Calculated properties

Formula  Symmetry  Method  Result
orthorhombic K₃RbP₂O₇  C222₁, No. 20  DFT (r2SCAN)  O 2p orbital occupancy per atom 5.1; oxygen 2p band centre (filled states only, valence band top at zero) -2.26 eV
orthorhombic Cd(NO₃)(OH)·H₂O  Pbca, No. 61  r2SCAN+rVV10  Cd 4d orbital occupancy per atom 9.9; cadmium 4d band centre (filled states only, valence band top at zero) -5.83 eV; N 2p orbital occupancy per atom 1.8; nitrogen 2p band centre (filled states only, valence band top at zero) -7.84 eV; H 1s orbital occupancy per atom 0.3; hydrogen 1s band centre (filled states only, valence band top at zero) -6.34 eV
hexagonal Ba-La-Au-Ga compound Ba₃LaAu₂Ga₆  P6/mmm, No. 191  DFT (r2SCAN)  Au 5d orbital occupancy per atom 9.7; occupied Au 5d band center relative to the Fermi level -4.57 eV; Ga 4s orbital occupancy per atom 1.2; occupied Ga 4s band center relative to the Fermi level -6.15 eV; Ga 4p orbital occupancy per atom 2.5; occupied Ga 4p band center relative to the Fermi level -2.07 eV
cubic Ti-W-Mo-Cr compound TiWMoCr  F-43m, No. 216  DFT (r2SCAN)  Cr 3d orbital occupancy per atom 5.1; occupied Cr 3d band center relative to the Fermi level -1.82 eV